Computed values

At the PBEsol level, a (101̄2) slab of Ti₃GeN₂ (P6₃/mmc, No. 194) shows a surface energy σ of 1.9 J/m2.
According to HSE06, Y₂BeO₄ (Pnma, No. 62) has a formation energy from the elements of -3.4 eV atom⁻¹.
According to r2SCAN, the (111) surface of Bi2CoFeO6 (P4mm) has a surface energy σ of 0.9 J/m2.
According to HSE06, reidite (ZrSiO₄) (I4₁/a, No. 88) has a calculated bandgap energy of 6.0 eV. As measured, ZrSiO4 (amorphous) has a band gap of 6.0 eV.
According to HSE06, Bi2TiO5 (Cmc21) has a calculated smallest valence-to-conduction band separation at the same k-point of 3.92 eV and a calculated band gap including spin-orbit coupling of 3.60 eV.
At the r2SCAN level, a (011̄2) slab of Mn₂Co₃Al (P3̄m1, No. 164) shows a surface energy σ of 2.3 J/m2.
At the r2SCAN level, the (110) surface of Sc3IrC4 (C2/m) shows a WF of 3.6 eV.
According to r2SCAN, a (221) slab of B2 CoGa (Pm3̄m, No. 221) has a surface energy σ of 1.8 J/m2.